Crystal  Case  Functional  Remark  Result
clean W(110)  ordered monolayer of the thiol C10H5F17S (R-SH → RS* + ½ H2, R = 1H,1H,2H,2H-perfluorodecyl), 1-molecule cell, 2.36 molecules/nm²  optB88-vdW on rev-vdW-DF2 geometries  not checked against measurements; noisy by about 0.05 eV  Φ_bare 5.06 eV
Si-F cleavage reaction between the OH⁻ anion and halogen-etched silicon in aqueous media (cluster model: SiH₂(SiH₃)-F)  plus 3 explicit H2O, etchant conc. 1 M, proceeding associatively  DLPNO-CCSD(T)/CBS//B3LYP-D4 plus ωB97M-V/SMD solvation  this method missed its lab check; the change with temperature is unreliable; rough, as its top isn't a saddle  log10 of the Eyring rate constant per bond (s⁻¹) at 80 °C and 1 M etchant 6.3
near-interface O vacancy with 2 incorporated H atoms in an amorphous Al₂O₃/bixbyite In₂O₃(001) stack  0.1 Å from interface 1 on the amorphous Al₂O₃ side  HISS  one site in one model; includes a wider rearrangement of the stack; the passivant doesn't stay bonded at the defect; the defect moves or rebonds away from this site; an unsure charge correction; not checked against measurements  binding energy (positive if bound) relative to 2 free H atoms (Fermi level at the CBM of bixbyite In2O3) 4.79 eV
a-InGaZnO (In:Ga:Zn = 2:1:1)  In atom (bonded to 6 O; 3.89 Å from the defect) at interstitial H (charge -1; as a hydroxyl; nearest metals In at 2.5 Å, In at 2.7 Å, Zn at 2.8 Å, Zn at 2.8 Å and In at 2.9 Å)  LAK on r2SCAN geometries  such values missed their lab check, which had only other elements; a learned potential made the glass; the structure isn't a minimum in HSE06; metals trap two of the electrons, and in HSE06 such forms are almost never as stable as charge +1; includes a lasting rearrangement of the glass  ¹¹⁵In NQCC (C_Q) 228 MHz